First-principles data

LiSbCr₄O₈ (Imm2, orthorhombic) | PBEsol | formation energy per atom: -1.9 eV atom⁻¹
CdMgAuSn (F4̄3m, cubic) | PBEsol | cell volume per atom: 21 Å³ per atom
ordered In₀.₅Ga₀.₅S₀.₅Se₀.₅ (P3̄m1, trigonal), +1.2% equibiaxial strain in (0001) | PBE+D3(BJ) | cell volume per atom: 26 Å³ per atom
ordered Hf₀.₅Zr₀.₅NbO₄ (Cm, monoclinic) | RPBE (remark: doubtful: it includes the strain energy of another functional's geometry) | formation energy per atom: -2.8 eV atom⁻¹
Sc2InAlN4 (Cmmm) | HSE06 | calculated bandgap: 2.1 eV
CuGaW₂O₈ (P2, monoclinic), +3% biaxial strain parallel to (001), zero out-of-plane strain | PBEsol | calculated smallest direct gap: 0.555 eV
Pt₃CoSi₄ (P2₁/m, monoclinic) | PBE | average DOS within approximately ±0.4 eV of the Fermi level: 0.250 states/eV per atom
FeNi5 (P-3m1), +2.4% uniaxial strain along [0001] | EAM (force field) | cell volume per atom: 11 Å³ per atom